DFT results

r2SCAN predicts that the boundary of a (32-51) twin in WC (structure type WC) (remark: a lower structure may exist) has a largest cavity radius, center to nearest nucleus of 2.02 angstrom.

r2SCAN+rVV10//rev-vdW-DF2 predicts that Al(C2H5)3Br* → Al(C2H5)2Br* + C2H5* on Al-terminated Al3Ta(110) (remark: this method puts whole depositions too far uphill) has a ΔE of reaction with adsorbates at infinite separation of -0.72 eV.

r2SCAN predicts that a Ga atom (bonded to 4 O; 3.19 Å from the defect) at interstitial H (charge -1; as H on metal; nearest metals Zn at 1.7 Å, Ga at 1.7 Å, Zn at 2.7 Å, Ga at 3.2 Å and Ga at 3.2 Å) in amorphous InGaZnO4 (remark: such values missed their lab check; a learned potential made the glass; usually not the lowest form at this charge; the sign means little, as η is near 1) has a ⁷¹Ga quadrupolar coupling constant C_Q of 10.3 MHz and an asymmetry parameter η of the electric field gradient tensor of 0.91.

r2SCAN with HSE06 band edges predicts that a substitutional antimony impurity at the hafnium site in ordered Hf0.5Zr0.5O2 (#2) (an ordered alloy) (remark: this method missed its lab check on levels) has a no-phonon line energy for hole trapping by the defect in charge state -1 of 2.90 eV, an E_rel (h⁺ capture at q = -1) of 0.96 eV, an average phonon energy for hole capture in charge state -1 of 65 meV, a Huang–Rhys factor (lower bound) for hole capture in the -1 charge state of 14.8, a classical hole capture barrier (q = -1) of 0.97 eV and an emission linewidth at 300 K for hole capture by the -1 charge state of 0.64 eV.

ωB97M-V/SMD//B3LYP-D4 gives the reaction of aqueous HF with Ga(OH)2(H2O)-OSn(OH)3 (a model cluster for oxides of In, Ga, Zn or Sn, including IGZO and ITO) that breaks the Ga-O bond (3 further explicit waters, etchant at 1 mol/L, a path on which the metal first binds the new group) (remark: this method missed its lab check; the metal has fewer neighbors than in many solids, so may react far more easily than its film; the metal may hold too few waters; ωB97M-V's barriers on metals are below measured ones; forms with a further bridge, which can be much lower, were left out) a free energy of activation ΔG_act (25 °C, max. rise from reactants or any prior minimum) of 47.8 kJ mol⁻¹ and a log10 of the Eyring rate constant per bond (s⁻¹) at 25 °C and 1 M etchant of 4.4.

r2SCAN+rVV10 gives the band of the O-H stretch of OH bonded to Si (2 modes per cell) at the reacting site before the step O-H* + HfCp(NMe2)3 → O-Hf(C5H5)(NMe2)2* + HNMe2 on α-cristobalite SiO2(101) with 4.9 single silanols per nm² (1.6 nm² cell) (remark: not checked against measurements) an infrared intensity per cell for polarization perpendicular to the surface of 7.8 km/mol.

HSE06 on r2SCAN geometries gives an O atom (bonded to 1 In and 3 Ga at 1.88 to 2.33 Å) in a-InGaO (In:Ga = 1:1) (defect-free, quenched sample 4) (remark: such values missed their lab check; a learned potential made the glass; the sign means little, as η is near 1) a ¹⁷O QCC (C_Q) of 3.28 MHz.

r2SCAN+rVV10 gives (tert-butyl)(dimethylamino)dimethylsilane adsorbed on a-Si3N4 with 4.3 NH2/nm² and 4.3 NH/nm² (1.16 nm² cell) (remark: one patch of a glass that a learned potential made; the slab has a lower form) an adsorption-induced change in cell dipole moment, positive with the positive end outward of 0.07 e Å, a zero-point vibrational energy correction to E_ads of 0.05 eV and an adsorption entropy from harmonic vibrational frequencies at 250 °C and 1 bar of -199 J/(mol K).

PBE0-D3(BJ)//ωB97X-D3(BJ) gives the gas-phase dissociation RhFCl2 → RhFCl + Cl (remark: not checked against measurements) a ΔE_diss(0 K) of 2.12 eV.

rev-vdW-DF2 predicts that an adlayer of atomic H on Ru(0001) (1.02 nm² cell) has an E_f per adsorbate at 15.7 nm⁻² (average, referenced to H2(g)) of -0.56 eV, an E_f per adsorbate at 17.7 nm⁻² (average, referenced to H2(g)) of -0.47 eV, an E_f per adsorbate at 21.6 nm⁻² (average, referenced to H2(g)) of -0.35 eV and an E_f per adsorbate at 23.6 nm⁻² (average, referenced to H2(g)) of -0.31 eV.

transition-state theory on optB88-vdW//r2SCAN+rVV10 predicts that the reaction Si-H* + GeH4 → Si-GeH3* + H2 on 2×1 reconstruction of the Si0.5Ge0.5 (100) surface terminated with one hydrogen per dimerized atom (1.22 nm² cell, gas at 10 Pa) (remark: r2SCAN+rVV10 missed its lab check on sticking probabilities; one random arrangement of the alloy; other bonds change too; with estimated vibrations) has a base-10 logarithm of the per-site net rate in s⁻¹ at 150 °C, assuming no competing reactions of -20.0, a base-10 logarithm of the per-site net rate in s⁻¹ at 250 °C, assuming no competing reactions of -15.7, a base-10 logarithm of the per-site net rate in s⁻¹ at 350 °C, assuming no competing reactions of -12.8 and a base-10 logarithm of the per-site net rate in s⁻¹ at 450 °C, assuming no competing reactions of -10.6.

r2SCAN+rVV10 gives the band of the symmetric N-C stretch of CH3 bonded to N (mixed with the rock of CH3 bonded to N; 3 modes per cell) at the reacting site after the step Ge-H* + Hf(NMe2)4 → Ge-Hf(NMe2)3* + HNMe2 on dimerized Ge(100) slab (2×1 reconstruction, one terminal H per dimer atom) (1.3 nm² cell) (remark: the product may have lower forms) a ν̃_harm of the band's lowest-wavenumber component of 953 1/cm, a highest harmonic normal-mode frequency within the band of 972 1/cm, a harmonic frequency (E ⊥ surface) of 964 1/cm and a harmonic IR band position for light polarized parallel to the surface of 958 1/cm.

r2SCAN+rVV10 predicts that polar orthorhombic (Pca21) HfO2 with La on 6.25% of the cation sites and compensating vacancies on 1.56% of the O sites ((111) film at -3% biaxial strain, one quasi-random Hf30La2O63 cell) (remark: not checked against measurements) has an a of 5.198 angstrom, a cell parameter b of 5.001 angstrom and a c-axis lattice parameter of 5.065 angstrom.

r2SCAN+rVV10 gives In adsorbed on free-standing single-layer InSe a stable defect charge q (E_F = midgap) of 1 e.

PBE0-D3(BJ)//ωB97X-D3(BJ) gives the reactant complex of the gas-phase reaction Hf(CH3O)(MeCp)2(CH3) + SiH3NHSiH3 → Hf(N(SiH3)2)(CH3O)(MeCp)2 + CH4 (singlet; second reactant: a molecular model of an imide bridge; surface modeled: silicon nitride) (remark: not checked against measurements) an enthalpy minus the summed enthalpies of the isolated reactants, all at 298 K of -33.3 kJ mol⁻¹.

r2SCAN+rVV10 predicts that a free-standing (110) slab of monoclinic (P21/c) HfO2 with 8 cation layers (at -3% biaxial strain, bare) (remark: not checked against measurements) has a layer-averaged bond length for cation layer 1 (layer 1 outermost, both faces averaged) of 2.042 angstrom, a layer-averaged bond length for cation layer 2 (layer 1 outermost, both faces averaged) of 2.103 angstrom, a layer-averaged bond length for cation layer 3 (layer 1 outermost, both faces averaged) of 2.101 angstrom and a layer-averaged bond length for cation layer 4 (layer 1 outermost, both faces averaged) of 2.106 angstrom.